Calculated properties

When the (10-10) surface of Al1 Ti2 (space group #189) (film thickness 17.3 Å) is calculated with MEAM (force field), the surface energy is 1.90 J/m².

When Ba1 Ge2 Sb2 (space group #12) is calculated with PBEsol, the volume is 29.1 Å³ per atom.

When a (001) slab of Co1 Ti2 (≈10-Å-thick layer, film plane {100} in the underlying cubic frame, outermost Ti exchanged for Zr) is calculated with PBEsol, the mean distance to the nearest neighbour is 2.589 Å, the height between the outermost atoms is 8.090 Å and the distance from a replaced site to the nearest atom of the rest of the film is 2.696 Å.

We ran PBEsol on a neutral N interstitial (N_i) in Bi1 Sc5 Te4 (space group #71) (pure-element reservoirs, 30-atom supercell) and found that its formation energy is -1.74 eV.

We ran MACE-MPA-0 (machine-learned potential) on Mo1 O6 Sc2 (space group #136) (remark: without LO-TO splitting) and found that its highest zone-center phonon is 778 cm⁻¹.

When an atomically thin sheet of Ru1 S1 is calculated with HISS (remark: doubtful), the work function is 4.93 eV.

When a (0001) film of La2Pd6P (about 11 Å thick (on the ordered crystal's own axes), with Cu for the outermost Pd) is calculated with PBEsol, the density of states within about 0.2 eV of the Fermi level is 0.507 states/eV per atom.

We ran PBEsol on P substituting for N (site 2 of 2) in MgCN2 (space group Pnma) (1 in 16) and found that its substitution energy is 3.43 eV.

We ran HSE06 on a Ga substitutional on Al (GaAl) in Ag7 Al1 (space group #225) (1-in-4 replacement) and found that its substitution energy is 0.12 eV.

We ran r2SCAN on the (001) surface of Cr1 Mo4 V8 (space group #12) (film thickness 9.1 Å) and found that its density of states within about 0.2 eV of the Fermi level is 0.991 states/eV per atom.

We ran r2SCAN on Au2 Cu1 Sn4 (space group #12) and found that its shortest distance between two atoms is 2.679 Å.

When Ni7 Pd5 (space group #65) is calculated with HSE06, the magnetic moment is 0.68 μB per atom.

When a (10-10) slab of Fe1 Pt2 (about 13 Å thick, with manganese in place of the outermost iron) is calculated with HISS, the work function is 4.77 eV.

When Ca4MgZn3 (space group I4/mmm) is calculated with MACE-MPA-0 (machine-learned potential), the elastic constant C44 is 22.99 GPa, the highest zone-centre vibration of the computed cell is 201.1 cm⁻¹, the Poisson's ratio (Hill average) is 0.229, the longitudinal speed of sound in a polycrystal is 4.151 km/s, the transverse speed of sound in a polycrystal is 2.461 km/s and the elastic Debye temperature is 272.3 K.

We ran PBEsol on the neutral C self-interstitial (C_i) in C1 Ge2 Si1 (space group #6) (pure-element reservoirs, 24-atom supercell) and found that its formation energy is 2.76 eV.

We ran PBEsol on a C substitutional on N (CN) in Cd1 Co3 N1 (space group #221) (1-in-7 replacement) and found that its substitution energy is 0.64 eV.

When Al substituting for Zn (site 2 of 3) in Mg3CdZn4O8 (space group C2) (25% Al) is calculated with PBEsol, the theoretical widest gap near the Fermi level is 1.412 eV and the theoretical gap between filled and empty levels is 0.000 eV.

We ran AM05 on the (100) surface of La2PdO2 (space group I4/mmm) (7.9 Å film) (remark: doubtful: it includes the strain energy of another functional's geometry) and found that its surface energy is 0.78 J/m².

We ran PET-MAD-S 1.6 (machine-learned potential) on Ag3 Hg1 Nb6 (space group #38) and found that its bulk modulus is 142 GPa.

When Ga1 Si2 Y2 (space group #71) is calculated with PET-OMAD-S (machine-learned potential), the bulk modulus is 81 GPa.

We ran r²SCAN+D3(BJ) on a neutral N vacancy defect (VN) (site 1 of 7) in Al1 In2 N7 Sc4 (space group #44) (pure-element reservoirs, 28-atom supercell) and found that its formation energy is 3.56 eV.

We ran r²SCAN+rVV10 on the (010) surface of Ba2 Li2 S5 Zr1 (space group #12) (film thickness 8.0 Å) and found that its surface energy is 0.71 J/m².

When the (11-20) surface of Co5 Ir2 (space group #166) (film thickness 3.9 Å) is calculated with PBEsol, the magnetic moment is 1.33 μB per atom.

We ran r2SCAN on TaTi3Cu6Ga2 (space group Cm) and found that its density is 8.334 g/cm³, its mean distance to the nearest neighbour is 2.671 Å, its lattice constant a is 7.778 Å, its lattice constant b is 7.387 Å, its lattice constant c is 6.175 Å and its β of the conventional cell is 108.3 °.